Simulation summary

1. free-standing (211) slab of antipolar orthorhombic (Pbca) Hf$_{0.5}$Zr$_{0.5}$O$_2$ with 5 cation layers, indexed with a = 10.0 Å, b = 5.2 Å, c = 5.1 Å, alternating Hf/Zr layers, coverage of 3 HF per 90 Å² surface cell on each side: r2SCAN+rVV10 (remark: not checked against measurements; sensitive to the arrangement of H) mean bond length of OH with 2 nearest-neighbour cations at the face of higher vacuum energy 2.15 Å, average net Bader charge of OH with 2 cation neighbors at the higher-vacuum-level surface -0.67 e